{"compound": "O interstitial near the amorphous HfO2/monolayer MoS2 interface", "system": "0.4 Å into the monolayer MoS2 from interface 1, bonded to 3 Hf at charge +1, bonded to 3 Hf at charge -2", "method": "r²SCAN+rVV10", "remark": "one site in one model; a metastable level in HSE06; the glass itself may hold the carrier; its depth differs with its charge; the same calculation in HSE06 missed its lab check", "ε(-1/-2) − E_VBM (monolayer MoS2) [eV]": 0.42}
{"compound": "V_O near the interface of amorphous SiO2 deposited on monolayer MoS2", "system": "interface 2, depth 7.3 Å into a-SiO2, 2 silicon neighbors", "method": "r²SCAN+rVV10", "remark": "one site in one model; a metastable level in HSE06; not converged with the cell's size; the same calculation in HSE06 missed its lab check", "ε(+2/+1) − E_VBM (monolayer MoS2) [eV]": 1.05}